Task: estimate the r2SCAN result for the strontium palladium gallium germanide Sr₂Pd₆GaGe in C2/m, No. 12.
Answer: V/N 20.8 Å³/atom